formula; space group; system; functional; remark; result
ordered Fe2As0.5P0.5; P4mm; Zn at the As position, 12.5% Zn substitution; PBE; not the ground state; "a-axis lattice constant 3.512 Å; cell parameter along the c axis 5.852 Å; ⟨d⟩ from the doped site to its 9 NNs 2.481 Å; ΔV/V (per-atom volumes) -1.428 %"
InGaNAs; -; slab cut parallel to the (11-20) plane, film thickness ~7 Å, plane indexed on the ordered lattice; PBEsol; -; "a-axis lattice constant 6.261 Å; b lattice parameter 6.926 Å; average nearest-neighbor distance 2.155 Å; thickness d from the bottommost to the topmost atom 6.854 Å"
Sc2PbSnO6; R3; Ti at the Sc position (site 1 of 2), 1/6 substitution; PBEsol; -; "a-axis lattice constant 5.562 Å; cell parameter along the c axis 14.42 Å; ⟨d⟩ from the doped site to its 6 NNs 2.001 Å; ΔV/V (per-atom volumes) -0.750 %"
In3Ga2Al3N8; Pm; C at the N position (site 5 of 8), 6.25% C substitution; r2SCAN; -; "a-axis lattice constant 5.765 Å; b lattice parameter 3.298 Å; cell parameter along the c axis 10.60 Å; ⟨d⟩ from the doped site to its 4 NNs 2.035 Å; ΔV/V (per-atom volumes) 1.076 %"
Ta2VC3; P-3m1; -; PBE; -; "a-axis lattice constant 3.116 Å; cell parameter along the c axis 7.530 Å; ρ 11.78 g/cm³; average nearest-neighbor distance 2.179 Å; closest atom–atom distance 2.145 Å"
GeSSe; P3m1; -; PBE+D3(BJ); -; "a-axis lattice constant 3.509 Å; cell parameter along the c axis 5.830 Å"
Li2TaNbO6; R3; Hf substituting for Ta, 1 in 4; r2SCAN; -; "a-axis lattice constant 5.148 Å; cell parameter along the c axis 13.93 Å; ⟨d⟩ from the doped site to its 6 NNs 2.071 Å; ΔV/V (per-atom volumes) 1.101 %"
BiSb3Se2Te4; Cm; -; PBE+D3(BJ); -; "a-axis lattice constant 7.304 Å; b lattice parameter 4.217 Å; cell parameter along the c axis 19.70 Å"
Ga5AlAs5Sb; P3m1; Ge at the As position (site 1 of 5), 5% Ge substitution; PBEsol; -; "a-axis lattice constant 4.035 Å; cell parameter along the c axis 20.09 Å; ⟨d⟩ from the doped site to its 4 NNs 2.424 Å; ΔV/V (per-atom volumes) -0.270 %"
WMoSe2Te2; P-6m2; As substituting for Se, 1 in 8; rev-vdW-DF2; -; "a-axis lattice constant 3.431 Å; cell parameter along the c axis 13.29 Å; ⟨d⟩ from the doped site to its 3 NNs 2.559 Å; ΔV/V (per-atom volumes) -1.166 %"
BaPtP; P213; As at the P position, 1/16 substitution; LDA; -; "a-axis lattice constant 6.465 Å; ⟨d⟩ from the doped site to its 3 NNs 2.455 Å; ΔV/V (per-atom volumes) 0.559 %"
ordered AlSe0.5S0.5; R3m; Fe at the Al position (site 2 of 4), 6.25% Fe substitution; PBE+D3(BJ); -; "a-axis lattice constant 3.648 Å; cell parameter along the c axis 47.34 Å; ⟨d⟩ from the doped site to its 4 NNs 2.378 Å; ΔV/V (per-atom volumes) -0.739 %"
Si3C; R3m; B at the C position, 25% B substitution; PBEsol; -; "a-axis lattice constant 3.369 Å; cell parameter along the c axis 17.91 Å; ⟨d⟩ from the doped site to its 4 NNs 2.003 Å; ΔV/V (per-atom volumes) 3.860 %"
Sr2ZrTiO6; I4/m; -; r2SCAN; -; "a-axis lattice constant 5.642 Å; cell parameter along the c axis 8.104 Å"
Li2AuP; P63/mmc; Mg at the Au position, 12.5% Mg substitution; PBE; -; "a-axis lattice constant 4.309 Å; cell parameter along the c axis 7.764 Å; ⟨d⟩ from the doped site to its 3 NNs 2.574 Å; ΔV/V (per-atom volumes) 0.357 %"
Na3OCl; Pm-3m; Pb substituting for Na, 1 in 24; r2SCAN; -; "a-axis lattice constant 4.519 Å; ⟨d⟩ from the doped site to its 2 NNs 2.362 Å; ΔV/V (per-atom volumes) 4.237 %"